Calculations on [Mn(C6H4O2)(OH)(H2O)2]⁻ in aqueous solution (distorted trigonal bipyramidal, sextet, ligand bound by 2 phenolic O; ligand, in any protonation state: catecholate) with ωB97M-V/SMD//B3LYP-D4 with no outer waters yield an intrinsic atomic orbital (IAO) charge of the Mn atom of 1.40 e, an IAO charge on the benzene-1,2-diolate ligand of -1.71 e, an average net charge per water ligand from IAO population analysis of 0.06 e, a hydroxide ligand IAO charge of -0.81 e, an IAO partial charge of the most positively charged hydrogen atom of 0.428 e and a spin population on Mn of 4.76.

With DFT-HSE06, we obtain for the Mn interstitial in aluminium arsenide (remark: a lower state may be missing; less sure for a partly filled d or f shell; this method missed its lab check) a double donor level (2+/1+) above E_v of 1.45 eV, a double donor level (2+/1+) below E_c of 0.64 eV, a donor level (1+/0) above E_v of 1.95 eV and a donor level (1+/0) below E_c of 0.14 eV.

With r2SCAN+rVV10, we obtain for a C atom (in C5H10O2; bonded to 2 O and C, and to C of the surface) of reacted tBuCOOH (turned into C6H13O2 (with CH3 from the slab, on Si)) on amorphous SiO2 (OSiMe3: 2.1 nm⁻², OH: 2.1 nm⁻²) (coverage 0.69 per nm²) (remark: one small patch, and a learned potential made the glass; the surface is metastable, as it has a lower form; other products may be lower) a shortest C–O bond length of 1.41 Å, a longest C–O bond of 1.42 Å, a bonded C–C distance of 1.55 Å, an adsorbate–surface C–C bond length of 1.52 Å and a vertical distance above the highest heavy atom of the adsorbate-free surface of -0.2 Å.

With r2SCAN+rVV10, we obtain for a single Co adatom on Ta(110) with Ru in a quarter of its top layer (remark: the added element's arrangement is assumed) a shortest distance to an Ru atom at the most stable adsorption site of 2.42 Å, a Δz from the clean surface's topmost atom, at the most stable binding site of 1.56 Å, a Bader charge at the lowest-energy site of -0.37 e and an absolute Hirshfeld spin moment of the adatom at its most stable site of 1.91 μ_B.

With RPBE//r2SCAN+rVV10, we obtain for the reaction Hf(NH2)* + 3 F* → Hf vacancy + HfF3(NH2)(g) at a top Hf atom (originally bonded to 6 F; already out on the surface, 6.3 Å from its lattice site) on fluorine-terminated m-HfO2(-111) with a F surface density of 18.3 nm⁻² (in a rebuilt form of the surface, 1.31 nm² cell) (remark: not checked against measurements; the surface has many rebuilt forms, and lower ones may exist; the surface is metastable, as it has a lower form) a desorption energy (E_des) of the etch product of 1.08 eV.

Calculations on the Rh interstitial in elemental silicon (charge +1, spin 1, about Td symmetry) with DFT-HSE06 yield a total spin population on the Rh atoms of 0.85 electrons and a total spin population on the Si atoms of 1.15 electrons.

With harmonic transition-state theory on RPBE//rev-vdW-DF2, we obtain for the reaction Rh(CH2CHCH2)(CO)2* → Rh(CH2CHCH2)(CO)* + CO* on Al/Rh-terminated RhAl(110) precovered with 4.0 Al(CH3) per nm² (1.01 nm² cell) a log10 of the reverse rate coefficient in s⁻¹ per surface site at 300 °C, for unit coverages of the reacting species of 1.3 and a log10 of the reactive sticking probability at 300 °C, assuming no blocking by the layer of -3.6.

Calculations on the reaction ScI3* + SiCl3* → ScI2* + SiCl3I* on Sc/Si-terminated ScSi(010) (axes c < a < b) with rev-vdW-DF2 (remark: this method missed its lab check; close to its periodic image, so may depend on the cell's size; only an estimate, as no saddle converged; a reactant or product has no intact minimum; further bonds break past the saddle) yield an activation energy relative to the separately adsorbed reactants of 0.65 eV.

With ωB97M-V with measured sublimation enthalpies, we obtain for the reaction Cu(hfac)2(g) + chd(g) → Cu(s) + 2 Hhfac(g) + C6H6(g) (Hhfac: hexafluoroacetylacetone (enol), chd: 1,3-cyclohexadiene, hfac: hexafluoroacetylacetonate) (remark: this method missed its lab check) a change in enthalpy on reaction, ΔH, at 298 K of -0.91 eV.

Calculations on the decomposition of the IrF adsorbate to Ir and F adatoms on iridium (100) with rev-vdW-DF2 yield a breaking Ir-F bond distance at the TS of 2.73 Å, an absolute value of the transition-state imaginary frequency, frozen slab of 108 cm⁻¹, a Bader charge on the adsorbate in the transition state (net) of -0.57 e and a change in forward activation energy on including zero-point energy of -0.02 eV.

Calculations on an O atom (bonded to 2 In and 1 Zn; 3.94 Å from the defect) at an O vacancy (charge +2; the missing O was bonded to 1 In, 2 Ga and 1 Zn; nearest metals Zn at 2.2 Å, Ga at 2.3 Å, Ga at 2.4 Å, In at 2.5 Å and Zn at 3.4 Å) in amorphous In-Ga-Zn oxide (In:Ga:Zn = 3:1:2) with DFT-r2SCAN (remark: such values missed their lab check; a learned potential made the glass) yield a nuclear quadrupole coupling constant C_Q of ¹⁷O of 4.09 MHz and a η (EFG) of 0.02.

Calculations on an In atom (bonded to 6 O; 2.77 Å from the defect) at an O vacancy with one H 4.2 Å away (charge -1; as H on metal; the missing O was bonded to 2 In and 2 Ga; the metals nearest to the vacant site are In at 1.6 Å, Zn at 1.8 Å, Ga at 1.9 Å, Ga at 3.1 Å and Ga at 3.6 Å) in In-Ga-Zn oxide (amorphous, 2:3:1 metal atomic ratio) with HSE06 on r2SCAN geometries (remark: such values missed their lab check, which had only other elements; a learned potential made the glass; it may ionize in a larger cell; metals trap two of the electrons, and in HSE06 such forms are almost never as stable as charge +1) yield a ¹¹⁵In C_Q of 190 MHz.

With DFT-r2SCAN, we obtain for O-doped BP (F-43m, 6.25% of P sites substituted, 2.7×10²¹ cm⁻³) (periodic array of neutral dopants, at the undoped r2SCAN lattice, site symmetry 3m, no spin-orbit coupling) (remark: not checked against measurements) a change in VBM energy due to doping, with the host atom cores as reference of -0.159 eV, a valence-band-edge spectral weight after doping of 73 %, an atom-projected weight of O at the valence band edge E_V of 2.7 %, an E_v(minority spin) − E_v(majority spin) of -0.067 eV, a ΔE_C on doping (host-core aligned) of 0.058 eV and an unfolded spectral weight of the conduction band minimum of 59 %.

With HISS, we obtain for a pair made of the H interstitial and Ge at a substitutional site in diamond (carbon) (net spin 1 μB at charge 0 and 0 μB at charge -1, in a metastable form at charge 0) (remark: the pair isn't bound at some charges; such values missed their lab check) a vertical emission energy for radiative electron capture at charge state 0 of 1.45 eV, a vertical defect-to-conduction-band transition energy, initial charge -1 of 1.79 eV, a vertical emission energy for radiative hole capture at charge state -1 of 4.23 eV and a vertical photoionization energy for hole emission from charge state 0 of 4.57 eV.

Calculations on the gas-phase protolysis Hf(N(CH3)2)4 + (CH3)3CNH2 → Hf((CH3)3CNH)(N(CH3)2)3 + HN(CH3)2 with ωB97X-D3(BJ) yield a Δ‡S at 298 K and 1 bar (singlet PES, referenced to separated reactants) of -206.2 J/(mol K) and a ΔZPVE from the separated reactants to the singlet TS of -2.5 kJ/mol.

With ωB97M-V/SMD//B3LYP-D4, we obtain for HF-mediated Al–O bond scission in the Al2O3 model cluster AlF2(H2O)-OAl(OH)2(H2O) in water (3 further explicit waters, etchant at 1 mol/L, a path on which the metal first binds the new group) (remark: this method missed its lab check; the change with temperature is unreliable; the metal has fewer neighbors than in many solids, so may react far more easily than its film; the metal may hold too few waters; ωB97M-V's barriers on metals are below measured ones; forms with a further bridge, which can be much lower, were left out) a maximum Gibbs energy rise from the reactants or any minimum to a later transition state at 80 °C of 37.6 kJ/mol and a per-bond log10 TST rate (rate in s⁻¹) for 1 M etchant at T = 80 °C of 7.3.

With HSE06 on r2SCAN geometries, we obtain for substitutional Ge on the P site at the B-core 30° Shockley partial in cubic boron monophosphide (No. 216) (Burgers vector 1/6⟨112⟩, line along ⟨110⟩, glide plane (111), core structure: glide set, with its core atoms paired along the line, one defect per 12.8 Å of line) (remark: not checked against measurements) a thermodynamically stable defect charge state at the core, midgap Fermi level of -1 e and a stable q (bulk site, E_F − E_V = E_g/2) of -1 e.

With LDA on r2SCAN+rVV10 geometries, we obtain for an isolated slab with 6 metal-atom layers built from bulk ferroelectric Pca21 ZrO2 in the (001) orientation (polar axis c, 1×2 cell, with 2 × (OH⁻ added on the positive face and H⁺ added on the negative face), doped with 2 In for Zr and 1 O vacancy per 53 Å² cell, dopants in the outermost cation layer at the polarization's negative face) (remark: not checked against measurements; sensitive to the arrangement of H) a change in the vacuum level difference across the slab relative to the undoped slab (positively polarised face minus negatively polarised face) of -0.14 eV.

With r2SCAN on r2SCAN+rVV10 geometries, we obtain for the reaction Ge-Se + HCl → Ge-Cl + H-Se of one molecule with one Ge-Se bond in non-crystalline GeSe (at one 2.4 Å bond picked as typical, with the attacked Ge bonded to 2 Se and 2 Ge, and the leaving Se to 2 Ge at an angle of 96° to the bond) (remark: barely checked against measurements; a learned potential made the glass; other bonds change too; probably about 0.2 eV too low, to judge by coupled cluster on molecules; the highest of 2 saddles; the attacked bond doesn't fully break) an E_TS (vs. free gas + empty glass) of 1.51 eV and an E_act with respect to the molecule's most favorable state next to the bond of 1.18 eV.

With DFT-r2SCAN, we obtain for substitutional C on an O site with added F near the amorphous HfO2/amorphous InGaZnO4 interface (0.9 Å into the amorphous InGaZnO4 from interface 1) (remark: one site in one model; includes a wider rearrangement of the stack; not checked against measurements) an E_b(F) at constant q = +2 (vs. free F atom, E_b > 0 means bound) of 3.32 eV, an E_b(F) at constant q = +1 (vs. free F atom, E_b > 0 means bound) of 5.48 eV and an E_b(F) at constant q = 0 (vs. free F atom, E_b > 0 means bound) of 3.49 eV.

With DFT-r2SCAN, we obtain for a free-standing 0.41 nm thick (100) film of Ta2Si (I4/mcm) (4 atomic layers, both faces Si-terminated) an optimized spacing between layers 1 and 2, counted from the top surface of 1.152 Å, an optimized spacing between layers 2 and 3, counted from the top surface of 0.860 Å and an optimized spacing between layers 3 and 4, counted from the top surface of 1.152 Å.

With RPBE//rev-vdW-DF2, we obtain for CH3CH2I* dissociation to CH3CHI* and H* on the PhEt-covered Ru(0001) surface (1.3 PhEt/nm²) (1.59 nm² cell, PhEt: ethylbenzene) (remark: any barrier to entering the layer is left out; further bonds break past the saddle; the top lies below the separated reactants or products) a transition-state energy referenced to the vapour-phase reactant of 1.24 eV.

With DFT-HSE06, we obtain for a pair made of a Sn dopant on a Ga site and a Mg dopant on a Ga site in gallium monoarsenide (in its lowest form at each charge) a lowest eigenvalue of the elastic dipole tensor in charge state 0 (positive for lattice expansion) of 7.7 eV, a P_2 (q = 0), elastic dipole tensor eigenvalue with P_1 ≤ P_2 ≤ P_3 (positive for expansion) of 8.1 eV and an elastic dipole tensor, max. principal value (q = 0, > 0 for expansion) of 8.1 eV.

With HSE06 on r2SCAN geometries, we obtain for an In atom (bonded to 5 O and 1 H; to 6 O without the defect; 2.26 Å from the defect) at an O vacancy holding two H (charge 0; as two H on metals; the missing O was bonded to 4 In; nearest metals In at 2.1 Å, In at 2.3 Å, In at 2.4 Å, In at 2.8 Å and Zn at 3.7 Å) in a-InZnO (In:Zn = 2:1) (remark: such values missed their lab check, which had only other elements; a learned potential made the glass) a ¹¹⁵In C_Q of -160 MHz.